Calculated properties

DFT-PBEsol gives CuAl4 in I4/m, No. 87 a unit-cell parameter a of 6.181 angstrom, a c-axis length of 3.937 angstrom, a mass density of 3.786 g/cm^3 and an average nearest-neighbor distance of 2.726 angstrom. MEAM (force field) predicts that Pt2Al3 in P-3m1, No. 164 (-0.5% uniaxial strain along [0001]) has an E_strained − E_unstrained of 0.309 meV atom⁻¹ and a stress along the uniaxial loading direction (positive for tension) of -1.244 GPa.